Calculated properties

1. BaSrGaGeN (P21/m, no. 11): r2SCAN+rVV10 shifted to the HSE06 gap calculated absorption onset relative to the band gap 0.64 eV, lowest photon energy with direct absorption coefficient α_dir ≥ 10 μm⁻¹ 1.27 eV, direct optical absorption coefficient α at λ = 589 nm 23 per μm, ideal solar cell efficiency for a 0.5 μm thick absorber with direct absorption only 5.4 %
2. Ba4Bi2O (P21/m, no. 11): r2SCAN+rVV10 shifted to the HSE06 gap calculated absorption onset relative to the band gap 0.15 eV, lowest photon energy with direct absorption coefficient α_dir ≥ 10 μm⁻¹ 1.74 eV, direct optical absorption coefficient α at λ = 589 nm 26 per μm, ideal solar cell efficiency for a 0.5 μm thick absorber with direct absorption only 28.8 %
3. NaBiSnS3 (P21/m, no. 11): r2SCAN+rVV10 shifted to the HSE06 gap calculated absorption onset relative to the band gap 0.20 eV, lowest photon energy with direct absorption coefficient α_dir ≥ 10 μm⁻¹ 2.61 eV, direct optical absorption coefficient α at λ = 589 nm 1.4 per μm, ideal solar cell efficiency for a 0.5 μm thick absorber with direct absorption only 18.8 %
4. Ca2MnSbO6 (P21/m, no. 11): r2SCAN+U shifted to the HSE06 gap calculated absorption onset relative to the band gap 0.30 eV, lowest photon energy with direct absorption coefficient α_dir ≥ 10 μm⁻¹ 3.38 eV, direct optical absorption coefficient α at λ = 589 nm 0.00 per μm, ideal solar cell efficiency for a 0.5 μm thick absorber with direct absorption only 8.6 %
5. BaSr2Al2P4 (C2/m, no. 12): r2SCAN+rVV10 shifted to the HSE06 gap calculated absorption onset relative to the band gap 0.32 eV, lowest photon energy with direct absorption coefficient α_dir ≥ 10 μm⁻¹ 2.62 eV, direct optical absorption coefficient α at λ = 589 nm 4.6 per μm, ideal solar cell efficiency for a 0.5 μm thick absorber with direct absorption only 22.4 %
6. Ca3Fe2Re2O12 (P1, no. 1): r2SCAN+U shifted to the HSE06 gap calculated absorption onset relative to the band gap 0.13 eV, lowest photon energy with direct absorption coefficient α_dir ≥ 10 μm⁻¹ 1.16 eV, direct optical absorption coefficient α at λ = 589 nm 0.47 per μm, ideal solar cell efficiency for a 0.5 μm thick absorber with direct absorption only 24.2 %
7. Rb3K2NpS6 (C2/m, no. 12): r2SCAN+rVV10 shifted to the HSE06 gap calculated absorption onset relative to the band gap 0.47 eV, lowest photon energy with direct absorption coefficient α_dir ≥ 10 μm⁻¹ 2.37 eV, direct optical absorption coefficient α at λ = 589 nm 0.17 per μm, ideal solar cell efficiency for a 0.5 μm thick absorber with direct absorption only 15.0 %
8. Sr5Cr3O12Cl (P63, no. 173): r2SCAN+U shifted to the HSE06 gap calculated absorption onset relative to the band gap 0.02 eV, lowest photon energy with direct absorption coefficient α_dir ≥ 10 μm⁻¹ 4.79 eV, direct optical absorption coefficient α at λ = 589 nm 0.00 per μm, ideal solar cell efficiency for a 0.5 μm thick absorber with direct absorption only 9.9 %